Calculated properties

the gas-phase dissociative ionization e⁻ + CrO2(OEt)2 → CrO(OEt)2⁺ + O + 2 e⁻ | r2SCAN-D4//ωB97X-D3(BJ) (remark: not checked against measurements; the double hybrid and the other functionals disagree) | thermochemical threshold energy at 0 K 12.95 eV
a Si dangling bond (backed by two Si and one Ge) with added OH near the interface of SiO2 on Si0.5Ge0.5(001) strained to Si, 0.8 Å into the Si0.5Ge0.5 from interface 2 | DFT-HSE06 (remark: one site in one model; the site was built around H, so may be tight; a lower structure may be missing; its depth differs with its charge; not checked against measurements) | binding energy (positive if bound) relative to a free OH radical (charge 0 before and after) 4.44 eV | binding energy (positive if bound) relative to a free OH radical (Fermi level at the VBM of Si0.5Ge0.5) 4.44 eV | binding energy (positive if bound) relative to a free OH radical (Fermi level at mid-gap of Si0.5Ge0.5) 4.44 eV | binding energy (positive if bound) relative to a free OH radical (Fermi level at the CBM of Si0.5Ge0.5) 4.11 eV
CH3C(CH)NCHCH* dissociation to CH3CCH* and CHCHN* on the mixed Ni/Si termination of NiSi(010) (b < a < c setting) | harmonic transition-state theory on optB88-vdW//rev-vdW-DF2 (remark: the same calculation in rev-vdW-DF2 missed its lab check on barriers) | log10 of the forward rate constant in s⁻¹ (200 °C) 0.6 | log10 of the forward rate constant in s⁻¹ (300 °C) 2.7 | log10 of the forward rate constant in s⁻¹ (400 °C) 4.2 | log10 of the backward rate constant in s⁻¹ (300 °C, per site at unit coverages) 1.5
IrSi (Pnma, orthorhombic), Cl hopping between interstitial positions | DFT-r2SCAN (remark: not checked against measurements; the small cell strains the interstitial, raising its energy; the small cell strains the saddle, raising its energy) | migration barrier for diffusion in three dimensions (without zero-point energy) 1.30 eV | migration barrier for diffusion in three dimensions (with zero-point energy) 1.28 eV